DFT-LDA run on rhombohedral CdZnS₂ (cadmium zinc sulfide) (No. 160), (112̄0) face, 7.9 Å film (remark: doubtful: it includes the strain energy of another functional's geometry) finished: surface energy = 0.51 J/m2
MS2 run on MgZnSnSiO6 (R3) (remark: doubtful: it includes the strain energy of another functional's geometry) finished: energy of mixing from MgZnSn2O6 and MgZnSi2O6 in the R3 structure = 31.25 meV/atom
WC run on rock-salt TaC (No. 225), (001) face, 8.9 Å film finished: density of states within about 0.2 eV of the Fermi level = 0.317 states/eV per atom
r²SCAN+SOC run on orthorhombic Sr₄In₂PN (No. 38), (010) face, 7.9 Å film (remark: doubtful: it includes the strain energy of another functional's geometry) finished: surface energy = 0.61 J/m2
HSE06@PBE run on monoclinic SnGeSe₂ (No. 11), freestanding sheet, 2 layers finished: theoretical band gap = 1.13 eV
DFT (PBE) run on tetragonal Ga₂Al₃As₅ (gallium aluminum arsenide) (No. 119), (100) face, 4.1 Å film finished: ionization energy = 5.47 eV
HSE06@PBE run on rhombohedral SbI₃ (No. 148) finished: theoretical smallest direct gap = 2.641 eV; vs lab value: band gap 2.3 eV
r2SCAN meta-GGA run on hexagonal intermetallic AgZn₂ (No. 194) finished: volume = 15.0 Å³/atom
rev-vdW-DF2 run on trigonal Mo₄S₃Te₅ (No. 156), P_Te defect (site 1 of 5), 1 in 15 finished: substitution energy = 0.11 eV
HSE06@PBE run on rhombohedral GeSiC₂ (No. 160), (112̄0) face, 9.5 Å film, hydrogen-capped finished: ionization energy = 5.35 eV
DFT (PBEsol) run on hexagonal WSi₂, Vac_Si× defect, 27-atom cell finished: mean outward shift of the defect site's first shell of neighbours = -0.043 Å, largest shift of a host atom = 0.192 Å
DFT (PBEsol) run on trigonal In₂NP (No. 156), (112̄0) face, 5.7 Å film finished: mean distance to the nearest neighbour = 2.206 Å, distance between the film's outermost nuclei = 4.668 Å, shortest distance between two atoms = 2.061 Å
DFT (PBE) run on orthorhombic Ni₂GeSi (No. 26), (010) face, 5.6 Å film finished: work function = 4.11 eV
LDA (VWN) run on hexagonal SnSiGe₂ (No. 186), under +0.8% of biaxial strain in the (0001) plane (on the ordered crystal's own axes) finished: density of states within about 0.4 eV of the Fermi level = 0.088 states/eV per atom
DFT (PBE) run on AlCu (R-3m), (10-10) surface, 6.4 Å film finished: work function = 4.31 eV
r²SCAN+D3(BJ) run on monoclinic Sb₄S₃Se₃ (No. 11) finished: lattice constant a = 11.35 Å, lattice constant b = 3.910 Å, lattice constant c = 11.75 Å, β of the conventional cell = 90.76 °
DFT (PBE) run on rhombohedral Os₄GeSn₃ (No. 146) finished: formation energy = 0.57 eV/atom
r2SCAN meta-GGA run on Ge3C (Cm), As substituting for Ge (site 1 of 12), 1 in 36 finished: substitution energy = 1.02 eV
r2SCAN meta-GGA run on PdNiGe2 (Pmn21), (100) surface, 5.2 Å film finished: work function = 4.46 eV
r2SCAN meta-GGA run on monoclinic Zr₂SiGeO₈ (No. 5) finished: lattice constant a = 6.805 Å, lattice constant b = 10.56 Å, lattice constant c = 4.812 Å
DFT (PBE) run on tetragonal Ga₄Bi₃Sb (gallium bismuth antimonide) (No. 107), Ge_Bi defect (site 2 of 2), 1 in 12 finished: lattice constant c = 10.12 Å, mean distance from the doped site to its 4 nearest neighbours = 2.715 Å, change in volume per atom = -1.327 %
PET-OMat-S (machine-learned potential) run on monoclinic intermetallic TiMoAl₆ (No. 12), (010) face, 5.7 Å film finished: surface energy = 1.78 J/m2
vdW-DF-cx run on t-HfO₂, (100) face, 19.7 Å film finished: electron affinity = 1.93 eV; vs lab value: HfO2 (phase not stated): electron affinity 2.7 eV
PBE+D3(BJ) run on trigonal SrBiSbO₆ (No. 149), (112̄0) face, 5.4 Å film (remark: doubtful: it includes the strain energy of another functional's geometry) finished: surface energy = 1.19 J/m2